Computed values

Q: What does r2SCAN give for an O atom (of a hydroxyl; neighbours In at 2.16 Å (which has 6 O), In at 2.17 Å (6 O), In at 2.38 Å (5 O); H at 1.003 Å; 1.0 Å from the defect) at interstitial H (charge +1; as a hydroxyl; nearest metals Zn at 2.4 Å, In at 2.7 Å, In at 2.9 Å, In at 2.9 Å and In at 2.9 Å) in amorphous mixed oxide of indium, gallium and zinc in the atomic proportions 5:1:3 (remark: such values missed their lab check; a learned potential made the glass; includes a lasting rearrangement of the glass)?
A: The quadrupole coupling C_Q of ¹⁷O is -4.38 MHz and the field-gradient asymmetry η is 0.71.

Task: estimate the r²SCAN ΔSCF on r²SCAN+rVV10 geometries result for a C atom (in C3H9Al; bonded to 3 H and Al; C-Al 1.96 Å; one of 2 alike) of the adsorbed product of the step O-SiMe3* + Al2Me6 → O-Al2Me5* + SiMe4 (earlier: SiMe3(NMe2) binds at O-H and loses NMe2 as HNMe2) on low-cristobalite SiO2 (101) facet terminated by single silanols at 4.9/nm² (adsorbed at an areal density of 0.61/nm²) (remark: not checked against measurements; the product may have lower forms).
Answer: core-level C 1s binding-energy shift (relative to C bonded to 3 H and Al in gaseous Al2Me6) -0.22 eV, initial-state part of the C 1s shift (relative to C bonded to 3 H and Al in gaseous Al2Me6) 0.22 eV and final-state (screening) part of the C 1s shift (relative to C bonded to 3 H and Al in gaseous Al2Me6) -0.44 eV

Task: estimate the rev-vdW-DF2 with HSE06 band edges result for C on Dy's site in Dy2O3 in Ia-3 (on the 24d site with 6 O neighbours at a mean 2.28 Å, with the pure elements as reservoirs) (remark: the guest's 4f shell is frozen; not checked against measurements).
Answer: formation energy with Fermi level in mid gap 8.45 eV and most stable charge with Fermi level in mid gap 1 e

Task: estimate the RPBE on rescaled PBEsol geometries result for the step running along the [1-10] direction on the (110) facet of WSi2 (C11b structure, unreconstructed, one layer high, from the vicinal (1 1 -1) surface with terraces 7.8 Å wide, third lowest-energy edge termination in PBEsol at midway chemical potentials, whose least coordinated atom is W with 5 neighbours, with 1 fewer Si atom per period than the crystal and its terraces would have) (remark: such dipoles came out smaller than the few measured ones).
Answer: step dipole moment per period (positive if it lowers the work function) 0.404 D

Q: What does rev-vdW-DF2 on r²SCAN+rVV10 geometries give for a single Ir atom on free-standing 1L 1H-MoS2 with one S vacancy in the upper face at ε = +4% (biaxial tension) (remark: the same calculation in r2SCAN+rVV10 missed its lab check)?
A: The binding energy (at its deepest site, against the free atom, positive if bound) is 6.17 eV, the energy relative to the free atom (at the transition state for passing through) is -3.73 eV, the energy relative to an adatom on the pristine sheet (at its deepest site) is -2.43 eV and the energy relative to an adatom on the pristine sheet (at the transition state for passing through) is 0.00 eV.

Q: What does RPBE on rescaled r²SCAN geometries give for a free-standing 1.9 nm thick (110) film of RuAl in Pm-3m (9 atomic layers, 300 K, current along [001]) (remark: not checked against measurements; functionals differ widely on its moments)?
A: The ballistic conductance per width is 29.2 G₀/nm, the ballistic conductance per cross-sectional area is 1.18 ×10¹⁵ S/m², the ratio to the bulk's ballistic conductance per area is 0.948 and the ratio to the bulk's conductivity (at the same constant relaxation time) is 0.744.

Task: estimate the harmonic transition-state theory on optB88-vdW//rev-vdW-DF2 result for the formation of SiI2N(C(CH3)(NCH(CH3)2))(CH(CH3)2)* and I* from SiI3N(C(CH3)(NCH(CH3)2))(CH(CH3)2)* on the NiSi2(111) surface terminated by Si atoms (remark: the same calculation in rev-vdW-DF2 missed its lab check on barriers; a lower, chelated state may have been missed; the barrier may be too low, as DFT didn't follow the whole path).
Answer: log10 of the forward rate constant in s⁻¹ (200 °C) 10.4, log10 of the forward rate constant in s⁻¹ (300 °C) 10.9 and log10 of the forward rate constant in s⁻¹ (400 °C) 11.2

Task: estimate the PBE0-D3(BJ) result for gaseous GeCl3(OtBu).
Answer: dipole moment 2.62 D, HOMO energy -8.64 eV, theoretical HOMO-LUMO gap 6.88 eV, zero-point energy 342.8 kJ/mol, standard entropy at 298 K 470 J/(mol K) and harmonic wavenumber of the strongest infrared band 986 cm-1

Q: What does HSE06 ΔSCF on r²SCAN geometries give for an O atom (neighbours Zn at 1.97 Å (which has 4 O), Ga at 1.99 Å (5 O), In at 2.13 Å (5 O), Zn at 2.16 Å (5 O)) in amorphous InGaZnO4 (defect-free, quenched sample 2) (remark: not checked against measurements; a learned potential made the glass)?
A: The core-level O 1s binding-energy shift (relative to its element's mean in the defect-free film) is -0.11 eV.

Q: What does harmonic transition-state theory on optB88-vdW//rev-vdW-DF2 give for the elementary step *Al(CH3) + *H → *Al + *CH4 over Ni(111) (remark: the same calculation in rev-vdW-DF2 missed its lab check on barriers)?
A: The log10 of the forward rate constant in s⁻¹ (200 °C, per site at unit coverages) is -7.6, the log10 of the forward rate constant in s⁻¹ (300 °C, per site at unit coverages) is -4.0, the log10 of the forward rate constant in s⁻¹ (400 °C, per site at unit coverages) is -1.5 and the log10 of the backward rate constant in s⁻¹ (300 °C, per site at unit coverages) is 0.6.

Task: estimate the r²SCAN+rVV10//rev-vdW-DF2 result for MoO2Br2(ads) → MoOBr2(ads) + O(ads) on Mo(110) at a NH precoverage of 10.7 nm⁻² (slab area 1.12 × 10⁻¹⁴ cm² per cell) (remark: the same calculation in rev-vdW-DF2 missed its lab check on clean surfaces' barriers; the layer rearranges into a higher form than its reference, and a lower one may exist; no saddle, and the path may rise further).
Answer: energy of the proposed path's top above the adsorbed reactant 0.38 eV and energy of the proposed path's top relative to the gas-phase reactant -2.89 eV

Q: What does RPBE give for TaN in P-6m2 (WC-type structure, in biaxial tension in (11-20), equal strains in the plane, free along its normal)?
A: The mean in-plane true stress (at 0.8% biaxial strain) is 5.72 GPa, the mean in-plane true stress (at 2% biaxial strain) is 13.8 GPa, the mean in-plane true stress (at 4% biaxial strain) is 25.5 GPa, the mean in-plane true stress (at 6% biaxial strain) is 34.7 GPa, the mean in-plane true stress (at 8% biaxial strain) is 41.4 GPa and the mean in-plane true stress (at 10% biaxial strain) is 45.5 GPa.

Task: estimate the r²SCAN+rVV10 result for the reaction Si-CH3 + H2S → Si-SH + CH4 of one molecule with one Si-CH3 bond in hydrogenated a-SiCN containing 39 atom % H (Si36N22C28H54 supercell) (at one 1.85 Å bond picked as typical, with the attacked Si bonded to 1 H, 2 N and 1 C, and the leaving C to 3 H and 1 Si at angles of 110°, 111° and 111° to the bond, at the transition state) (remark: the glass is a bond-switching model).
Answer: imaginary wavenumber with the rest of the glass held still 339 cm-1, distance from the attacked Si to the leaving C 2.23 Å, distance from the attacked Si to the molecule's S 2.95 Å, distance from the molecule's S to the transferred H 2.02 Å and distance from the leaving C to the transferred H 1.21 Å

Q: What does r²SCAN+rVV10 give for ZrO2 with the monoclinic P21/c structure, Sc acceptors on 6.25% of the cation sublattice, O-site vacancies (1.56%) providing charge compensation (film constrained in plane to the (001) net of the polar phase, biaxially strained by -3%, own lowest-energy orientation, alloy modeled by one Zr30Sc2O63 SQS)?
A: The monoclinic angle is 97.6 degrees, the volume per cation site is 33.60 Å³ and the mean in-plane stress (positive if tensile) is -14.0 GPa.

Task: estimate the HSE06 on r²SCAN geometries result for an O atom (bonded to 1 In and 2 Ga; 3.11 Å from the defect) at interstitial H (charge -1; as H on metal; nearest metals In at 1.9 Å, In at 2.3 Å, In at 2.7 Å, In at 3.2 Å and Ga at 3.4 Å) in a-In-Ga-O (cation ratio In:Ga = 1:1) (remark: such values missed their lab check; a learned potential made the glass; usually not the lowest form at this charge).
Answer: quadrupole coupling C_Q of ¹⁷O 6.60 MHz

Task: estimate the optB88-vdW//PBE0-D3(BJ) result for the gas-phase reaction Al(CH3CH(CH3)O)Cl2 → Al(CH3CH(CH2)O)Cl + HCl (remark: not checked against measurements).
Answer: reaction enthalpy at 298 K 235.4 kJ/mol

Q: What does r²SCAN+rVV10 give for baddeleyite-type (P21/c) Hf0.25Zr0.75O2 with 1.56% of O sites left empty and no charge compensation of the vacancies (σ = 0, single SQS configuration, Zr24Hf8O63) (remark: not checked against measurements)?
A: The shortest edge of the pseudocubic cell is 5.115 Å, the middle edge of the pseudocubic cell is 5.224 Å and the longest edge of the pseudocubic cell is 5.268 Å.

Task: estimate the ωB97M-V/C-PCM//B3LYP-D4 result for the aqueous cleavage of the Si-C bond of Si(OH)3-CH3 (a cluster model of a low-k organosilicate) by water (3 further explicit waters, in pure water, associative path) (remark: this method missed its lab check).
Answer: Gibbs energy of the reactant complex relative to the separated reactants (25 °C) 10.6 kJ/mol, Gibbs energy of the intermediate relative to the separated reactants (adduct, 25 °C) 119.4 kJ/mol, Gibbs energy of the second transition state relative to the separated reactants (Si-C breaks and H transfer, 25 °C) 214.1 kJ/mol and Gibbs energy of the product complex relative to the separated reactants (25 °C) -75.9 kJ/mol

Task: estimate the r²SCAN+rVV10 result for the reaction Ge-O + HF → Ge-F + H-O of one molecule with one Ge-O bond in amorphous GeO2 (at one 1.76 Å bond picked for a low transition state, with the attacked Ge bonded to 4 O, and the leaving O to 2 Ge at an angle of 110° to the bond, at the transition state) (remark: a learned potential made the glass; the attacked bond doesn't fully break).
Answer: Bader charge of the attacked Ge 2.53 e, Bader charge of the leaving O -1.27 e, Bader charge of the molecule's F -0.73 e and Bader charge of the transferred H 0.70 e

Task: estimate the optB86b-vdW on r²SCAN geometries result for vacancy-mediated migration of cobalt in NbN in P-6m2, hexagonal (Nb-site substitutional–vacancy pair, vacancy also on the Nb site) (remark: not checked against measurements; activation energies built on it missed their lab check).
Answer: migration barrier (within the (001) plane) 2.83 eV, upper bound on the migration barrier (in all three dimensions) 3.70 eV and top of the highest hop in which the guest moves (above the lowest guest-vacancy pair) 1.76 eV

Task: estimate the PBEsol (partly with r²SCAN force constants) + T-matrix and Boltzmann transport result for platinum on the silicon site in β-Si3N4 in P6_3/m, hexagonal (defect charge -4, Pt in a relaxed off-site position, scattering by free carriers excluded, 1e20 defects per cm³) (remark: the same calculation in r2SCAN missed its lab check on dopants that give free carriers; the defect's scattering is probably a little low; this method makes the pure crystal's conductivity far too high).
Answer: lattice thermal conductivity at 300 K (perpendicular to c) 29.4 W/(m K) and lattice thermal conductivity at 300 K (along c) 52.6 W/(m K)

Q: What does r²SCAN-D4//ωB97X-D3(BJ) give for the O⁻ + PtF2⁺ ion-pair channel of gas-phase PtOF2 under electron impact (remark: not checked against measurements)?
A: The thermochemical threshold energy at 0 K is 12.77 eV.

Q: What does PBE0-D3(BJ)//ωB97X-D3(BJ) give for the gas-phase dissociative electron attachment e⁻ + MoH3 → MoH2⁻ + H (remark: not checked against measurements)?
A: The thermochemical threshold energy at 0 K is 1.34 eV.

Task: estimate the ωB97M(2)//PBE0-D3(BJ) result for the gas-phase reaction Y(vinyl)3 → YH(vinyl)2 + C2H2 (remark: not checked against measurements).
Answer: reaction enthalpy at 298 K 191.1 kJ/mol

Task: estimate the r²SCAN+rVV10 result for the etch step (*Ge)GeH3 + H(g) → *Ge• + GeH4(g) (H• breaking the last Ge-Ge back bond; once the site has reacted with 2 H2) on Ge(100)-(2×1), with one H on each dimer atom (1.28 nm² cell) (remark: may include the relief of strain in an etched pit).
Answer: change in the cell's outward dipole (after the step, with any gaseous product gone, from the surface before the step) 0.01 e Å

Q: What does r2SCAN give for an O atom (bonded to 1 In, 1 Ga and 2 Zn; 3.01 Å from the defect) at an O vacancy (charge 0; the missing O was bonded to 1 In, 1 Ga and 1 Zn; nearest metals Ga at 1.4 Å, In at 1.8 Å, Zn at 2.5 Å, In at 3.5 Å and In at 3.5 Å) in amorphous mixed oxide of indium, gallium and zinc in the atomic proportions 1:1:4 (remark: such values missed their lab check; a learned potential made the glass)?
A: The quadrupole coupling C_Q of ¹⁷O is 2.03 MHz and the field-gradient asymmetry η is 0.25.

Task: estimate the transition-state theory on r²SCAN+rVV10 result for the reaction MoOF4 → MoOF3* + F* at a full inhibitor layer of aniline (bound by aniline → C6H6N* + ½ H2; 4.5 per nm²) on bare (100) face of TiN (1.78 nm² slab cell, gas phase at 10 Pa) (remark: not checked against measurements; from a constrained structure, not a true saddle; other bonds change too; the adsorbed precursor is ionized, so this holds only at about one per cell; the inhibitors move aside, over an unknown barrier; the top may be a constrained point on the way into the layer; with estimated vibrations).
Answer: log10 of the net rate per site in s⁻¹, ignoring competing reactions (250 °C) -4.8, log10 of the net rate per site in s⁻¹, ignoring competing reactions (400 °C) -3.8 and log10 of the net rate per site in s⁻¹, ignoring competing reactions (550 °C) -3.0

Q: What does ωB97M-V//ωB97X-D3(BJ) give for gaseous GeHBr (name: bromogermylene)?
A: The Br 4p share of the orbital emptied by vertical ionization is 35 %, the Ge 4p share of the orbital emptied by vertical ionization is 30 %, the H 1s share of the orbital emptied by vertical ionization is 17 %, the Ge 4s share of the orbital emptied by vertical ionization is 16 % and the root-mean-square radius of the orbital emptied by vertical ionization is 1.9 Å.

Q: What does DD-RSH-CAM give for gadolinium on the gallium site in monoclinic Ga2O3 (4i site, CN = 6 (O), mean d = 2.00 Å) (remark: this charge state isn't settled)?
A: The distance from the Gd atom to its nearest neighbour, O (charge +2) is 2.09 Å, the displacement of the Gd atom from the lattice site (charge +2) is 0.38 Å, the distance from the Gd atom to its nearest neighbour, O (charge +1) is 2.17 Å, the displacement of the Gd atom from the lattice site (charge +1) is 0.24 Å, the distance from the Gd atom to its nearest neighbour, O (charge 0) is 2.18 Å and the displacement of the Gd atom from the lattice site (charge 0) is 0.19 Å.

Q: What does rev-vdW-DF2 give for AlH(CH3)Cl adsorbed on Al/Rh-terminated RhAl(110)?
A: The shortest bond from adsorbate Al to surface Rh is 2.51 Å, the shortest bond from adsorbate Al to surface Al is 2.85 Å, the shortest bond from adsorbate Cl to surface Al is 2.49 Å, the shortest bond from adsorbate H to surface Rh is 1.65 Å, the Al-C bond length within the adsorbate is 1.96 Å and the C-H bond length within the adsorbate is 1.10 Å.

Q: What does LDA give for a 3-monolayer-thick MoS2 film stacked AbA/BcB/AbA (planes listed from the bottom, A/B/C for anions, vertical displacement field given as D/ε0, positive values point upward, coordinates frozen, lower vacuum potential subtracted from upper, not counting the external field's own drop) (remark: not checked against measurements)?
A: The electrostatic potential step at 2 V/nm is 3119.9 mV.

Q: What does HSE06//r²SCAN+rVV10 give for the reaction Cl(surface) + 1/2 F2(g) → F(surface) + 1/2 Cl2(g) on Si0.5Ge0.5(100)-(2×1), with one Cl on each dimer atom, after replacing 3.3 Cl per nm² by F (1.23 nm² cell) (remark: r2SCAN+rVV10 missed its lab check on metals; one random arrangement of the alloy)?
A: The mean reaction energy (from zero up to this coverage) is -2.12 eV.